Compound & Symmetry & Theory & Real part of the dielectric constant at a wavelength of 633 nm & Imaginary part of the dielectric constant at a wavelength of 633 nm \\
\hline
Ta2GaC & R-3m & DFT (r2SCAN) & 2.3 & 17 \\
Ba2RhPdIn4 & Amm2 & DFT (r2SCAN) & -2.1 & 15 \\
Ta5V & Cmcm, orthorhombic & DFT (r2SCAN) & 6.1 & 34 \\
Y8ZnP3Te4 & R-3m, rhombohedral & r2SCAN+rVV10 & 4.6 & 4.7 \\
MnPd2Au & P4/mmm, tetragonal & DFT (r2SCAN) & 7.0 & 31 \\
YPd2P2 & P4/nmm, tetragonal & DFT (r2SCAN) & 0.99 & 13 \\
AgAl6 & R-3m & DFT (r2SCAN) & -46 & 31 \\
Ba3Mg2In & Cmmm, orthorhombic & DFT (r2SCAN) & -6.1 & 13 \\
Y2MnFeCl2 & P3m1, trigonal & r2SCAN+rVV10 & 6.2 & 8.2 \\
Ni5AsSe2 & I4/mmm & r2SCAN+rVV10 & -9.2 & 20 \\
Pd3ZnSb & P21/m, monoclinic & DFT (r2SCAN) & -3.2 & 14 \\
ScZr4 & Imma, orthorhombic & DFT (r2SCAN) & 0.74 & 22 \\
NbNiPd & Cmcm & DFT (r2SCAN) & 8.3 & 26 \\
Cu6AuGe2 & Immm, orthorhombic & DFT (r2SCAN) & -9.6 & 19 \\
Cu5ZnGa2 & I4/mmm, tetragonal & DFT (r2SCAN) & -16 & 17 \\
Y6PdAs2Se3 & C2/m & DFT (r2SCAN) & 1.6 & 4.2 \\